Calculated properties

compound, system, functional, in-plane transverse strain [%]
WMoS4, "sheet, +3.2% uniaxial strain along a shortest lattice vector", DFT (PBEsol), -0.738
MoReSe4, "2D sheet, in-plane uniaxial ε = +1.6%, ⊥ shortest lattice translation", DFT (PBE), -0.315